compound  symmetry  system  method  greatest distance moved by any host atom [Å]
NaSrVF₆  P312  neutral hydrogen at an interstitial site (Hᵢ), simulation box of 27 atoms  r²SCAN  0.381
Zr₂Mo₂C₃  R3m  neutral native zirconium interstitial (Zrᵢ), simulation box of 28 atoms  r²SCAN  2.123
SrZn₃Ga₉  P1̄  neutral native strontium interstitial (Srᵢ), simulation box of 26 atoms  GGA-PBEsol  3.117
lithium sulfate  Cmcm  neutral missing oxygen atom (v_{O}) (3-fold site), simulation box of 42 atoms  HSE  0.242